First-principles data

formula	space group	method	calculated E_g [eV]
Hg4STe3	P-4m2	PBEsol+D3(BJ)	0.00
PtNi5	P2/m	TPSS	0.00